Computed values

compound & space group & system & method & remark & result & experiment \\
\hline
YMgCo2Ni2 & Imm2 & - & DFT-PBEsol & - & density 7.03 g/cm³; energy above competing phases 21 meV/atom; states at Fermi level 0.95 per eV per atom & - \\
MgZrPt$_6$ & P4/mmm & (112) face & DFT (r2SCAN) & - & surface energy 1.92 J/m2 & - \\
Zn$_2$SnSiP$_4$ & I$\bar{4}$ & Li$_{\mathrm{i}}$ & the study of a defect (r²SCAN, against HSE06's band edges) & - & defect's formation energy in mid-gap, under the growth that favours it 0.76 eV; interstitial's formation energy in mid-gap, from its element -0.33 eV & - \\
In$_3$GaSb$_4$ & I$\bar{4}$2m & P$_{\mathrm{i}}$ & a hydrogen-like model (on r²SCAN+rVV10's band mass) & a hydrogen-like estimate & defect's donor level, below the conduction-band bottom 0.00 eV; defect's deepest level, from the nearer band edge 0.00 eV & - \\
inverse spinel NiFe2O4 & Imma & - & r²SCAN+rVV10 & - & density 5.48 g/cm³; energy above competing phases -34 meV/atom; cohesive energy 5.36 eV/atom & NiFe2O4 (spinel, Fd-3m): density = 5.368 g/cm³ (X-ray density, synthetic) \\
FeAlSn & I4mm & - & DFT (r2SCAN) & - & mean energy of a set of vacancies 0.35 eV & - \\
TiTe$_3$ & P2$_1$/m & - & r²SCAN+D4 & - & energy of formation -0.58 eV/atom & - \\
Mg2ZnO3 & P-3m1 & - & DFT (r2SCAN) & - & density-of-states mass of the electrons 0.34 mₑ; density-of-states mass of the holes 4.42 mₑ; electrons' least distance to the next band, among the states near their edge 3.26 eV; electron mass in the lightest direction 0.35 mₑ; electron mass in the heaviest direction 0.35 mₑ; distance from the electrons' edge to the other spin's 0.00 eV & - \\
HfGa8C7 & R-3m & - & DFT (r2SCAN) & - & net moment 0.00 μB/atom & - \\
Mo$_5$AlGe$_2$ & I4/mcm & - & DFT (r2SCAN) & - & net moment 0.00 μB/atom & - \\
CaCuSb & P63/mmc & - & DFT (r2SCAN) & - & adsorption energy of O by r2SCAN -1.318 eV; adsorption energy of OOH by r2SCAN 1.20 eV; adsorption energy of O less that of OOH by r2SCAN -2.52 eV & - \\
MgHgTe$_2$ & I$\bar{4}$2d & - & the study of doping limits (r²SCAN+rVV10, against HSE06's band edges) & - & p-type doping limit above the valence-band top 0.15 eV; n-type doping limit below the conduction-band bottom 0.17 eV & - \\